DFT results

When the (11-20) surface of CdZnO2 (P3m1) (6.8 Å film) is calculated with PBEsol, the CBM depth below vacuum is 4.98 eV.
We ran HSE06 on a (100) slab of Pb5Se3Te2 (C2/m, #12) (19.4 Å film) and found that its CBM depth below vacuum is 4.00 eV.